HSE predicts that B-site Si adjacent to B-site Si (Si$_{B}$–Si$_{B}$) in zinc blende boron nitride (charge +1, spin 1/2, about C2v symmetry, nucleus: B with 4 N at 1.53 to 1.58 Å, 2.55 Å from the atom with the most spin, mean of 2 alike) has a quadrupole coupling eQVzz/h of ¹¹B of -0.51 MHz, a field-gradient asymmetry η of 0.19, a net spin on the atom (in its Voronoi cell) of 0.036 electrons, a net s spin on the atom (in its PAW sphere) of 0.001 electrons and a net p spin on the atom (in its PAW sphere) of -0.002 electrons.